Compound & Case & Functional & Remark & net charge on the attacked Zr by Bader partitioning [e] & Bader charge q(O) of the leaving atom [e] & Bader charge on the attacking H atom of the molecule [e] & Bader charge of the transferred hydrogen [e] \\
\hline
a-Zr$_2$Al$_2$O$_7$ & reaction Zr-O + H2 → Zr-H + H-O of one molecule with one Zr-O bond, at one 2.23 Å bond picked for a low transition state, with the attacked Zr bonded to 7 O, and the leaving O to 3 Zr at angles of 87° and 146° to the bond, at the transition state & r²SCAN+rVV10 & a learned potential made the glass; other bonds change too & 2.56 & -1.27 & -0.43 & 0.41 \\